Calculated properties

compound; symmetry; case; method; E_form [eV/atom]; experiment
CuO; C2/c, monoclinic; -; r²SCAN+U; -0.78; CuO (monoclinic, C2/c): formation enthalpy = -157.3 kJ/mol
perovskite BiInO3; Pna21, orthorhombic; -; HSEsol; -1.41; -
W2ReC3; P-6m2, hexagonal; -; DFT-r2SCAN; -0.07; -
Si2Te; Cmcm, orthorhombic; -; r²SCAN+D4; 0.00; -
CaCo2O4; Pmmn, orthorhombic; -; r²SCAN+U; -1.88; -
Sc2O3; C2/m, monoclinic; -; DFT-r2SCAN; -3.79; Sc2O3 (cubic, Ia-3): formation enthalpy = -1909 kJ/mol
MoB4; Immm; -; DFT-r2SCAN; -0.17; -
YInN2; R-3m, rhombohedral; -; DFT-r2SCAN; -0.95; -
Rb10Cu2Cd3Sn3Sb2; Cmcm, orthorhombic; -; DFT-r2SCAN; -0.32; -
CuS; F-43m, cubic; no spin; r²SCAN+rVV10; -0.28; CuS (covellite, P63/mmc): formation enthalpy = -53.1 kJ/mol (298.15 K)
Rb2K4O; P-6m2, hexagonal; -; DFT-r2SCAN; -0.47; -
Sn5As2Te2; P-3m1; -; r²SCAN+rVV10; -0.15; -
RbTlCdSe3; C2/c, monoclinic; -; r²SCAN+rVV10; -0.78; -
NaYCu2O4; I4/mmm, tetragonal; -; r²SCAN+U; -1.89; -
Ti6V4Fe19Si11; P-4, tetragonal; -; DFT-r2SCAN; -0.39; -
Be2Si; Fm-3m; no spin; DFT-r2SCAN; 0.25; -
LiSr2AlBi2H2; P-4m2; -; DFT-HSE06; -0.65; -
Zn3Ge2Te5; R3m, rhombohedral; -; r²SCAN+rVV10; -0.32; -
Y6Bi2O6Te; I4/mmm; -; DFT-r2SCAN; -3.05; -
NaLi2CuH4; I-42m, tetragonal; -; DFT-HSE06; -0.27; -
Ti7MoN8; Fm-3m, cubic; -; DFT-r2SCAN; -1.75; -
NiCl2; P-3m1, trigonal; -; HSE06+D3; -1.32; NiCl2 (CdCl2 type, R-3m): formation enthalpy = -305.5 kJ/mol
SrBi2O4; C2/c, monoclinic; -; HSE06+D3; -1.74; -
Ga3N2O2F11; C2/m, monoclinic; -; r²SCAN+rVV10; -2.12; -
Sm5Mg14Bi5; P4/mmm, tetragonal; -; DFT-r2SCAN; -0.45; -
AcInGa; P63mc, hexagonal; -; r²SCAN+rVV10; -0.68; -
Mo2O; I41/amd, tetragonal; -; DFT-r2SCAN; -0.54; -
Pt4SnS6; R-3m, rhombohedral; -; r²SCAN+rVV10; -0.36; -
chalcopyrite AgAlSe2; I-42d; -; DFT-r2SCAN; -0.74; -
SnSe; P-43m, cubic; no spin; DFT-r2SCAN; -0.41; SnSe (Pnma): formation enthalpy = -88.7 kJ/mol, or -0.46 eV/atom (298.15 K)
CaSi2; P63/mmc, hexagonal; -; DFT-r2SCAN; -0.35; CaSi2 (C12, R-3m): formation enthalpy = -151 kJ/mol (298 K)
Cu3HgZn2GaSiTe8; P2, monoclinic; -; DFT-HSE06; -0.37; -